Computed values

the reaction NH3* → NH2* + H* on Rh(211) precovered with 5.6 Cl per nm², 1.07 nm² cell | harmonic transition-state theory on rev-vdW-DF2 (remark: this method missed its lab check on clean surfaces' barriers; the barrier may be too high, as the path starts above the reactants' lowest state; the layer rearranges into a higher form than its reference, and a lower one may exist) | log10 of the forward rate constant in s⁻¹ (200 °C) -2.6 | log10 of the forward rate constant in s⁻¹ (300 °C) 0.1 | log10 of the forward rate constant in s⁻¹ (400 °C) 2.0 | log10 of the backward rate constant in s⁻¹ (300 °C, per site at unit coverages) 4.9